Nb3ReSe8 (space group Cm), nanosheet, 1L
functional: r2SCAN
E_vac − E_VBM: 5.54 eV

copper(I) oxide (Cu2O) (space group Pn-3m)
functional: HSEsol
theoretical largest eigenvalue gap in the neighborhood of the Fermi level: 2.027 eV
theoretical E_gap (HOMO-LUMO): 2.027 eV
experimental value: band gap = 2.1 eV (cuprite)

CsNa2TaS4 (100) surface (space group I-42m), 10.8 Å slab
functional: r2SCAN+SOC
remark: doubtful: it includes the strain energy of another functional's geometry
specific surface energy: 0.27 J/m²

PtPdTeSe3 (010) surface (space group Pc), 12.0 Å slab
functional: HSE06
theoretical band-gap energy: 0.00 eV